Calculated properties

Sc₅CS₄ (I4/m)
functional: r2SCAN
second-order elastic constant C16: 10.9 GPa